DFT results

Ge4SSe3 (Pm)
functional: LDA
electron band mass: 0.18 m_0